Calculated properties

With PET-OMAD-S (machine-learned potential), we obtain for ordered Cs0.5K0.5Cl [R-3m, No. 166] (under 2 GPa pressure) a stiffness matrix element C44 of 19.22 GPa, an isotropic Poisson ratio (VRH) of 0.339, an isotropic aggregate V_P of 3.448 km s⁻¹, a speed of sound (shear waves, polycrystal) of 1.704 km s⁻¹ and a Θ_D (elastic) of 179.5 K.
With PET-OMat-S (machine-learned potential), we obtain for Ge5Si9 [Imm2, No. 44] (sheared by +3.38% between the [100] and [001] axes) a strain energy E_s of 5.174 meV per atom and a τ of 2.260 GPa.
Calculations on a free-standing 2D crystal of CdSnSe2 (uniaxial Δa/a_0 = +3%, with a the shortest lattice vector) with HSE06@PBE yield a calculated VBM–CBM gap of 1.8 eV.
Calculations on a free-standing 2D crystal of ordered Hf0.5Zr0.25Ti0.25NBr (biaxial in-plane strain ε = +2.25%) with PBE (remark: doubtful) yield an electron affinity of 5.2 eV.
Calculations on ReSSe [P-3m1, No. 164] (+2% equibiaxial strain in (0001)) with r2SCAN+rVV10 yield a near-Fermi-level density of states (DOS, window half-width ≈ 0.2 eV) of 0.702 states/eV per atom.
With PBEsol, we obtain for ordered W0.5Mo0.5O2 [P-6m2, No. 187] (remark: doubtful: it includes the strain energy of another functional's geometry) an enthalpy of formation of -2.0 eV per atom.
With r2SCAN, we obtain for Sc3Y2Al3N8 [Cm] (-1.6% biaxial strain in the (010) plane) an average volume per atom of 11 Å³ per atom.
Calculations on GeHf3O8 [C2, No. 5] with PBEsol yield an electron effective mass of 0.71 m0.